r²SCAN predicts that Cd2Sr2As3 in C2/m has a hole mass (harmonic mean over directions) of 0.304 m_e.

r²SCAN gives Hf4MgN5 in Immm a density of states within about 0.2 eV of the Fermi level of 0.208 states/eV per atom, a shear modulus (Hill average) of 181.6 GPa, a Young's modulus (Hill average) of 440.2 GPa, a Poisson's ratio (Hill average) of 0.212, a longitudinal speed of sound in a polycrystal of 6.489 km/s and a transverse speed of sound in a polycrystal of 3.921 km/s.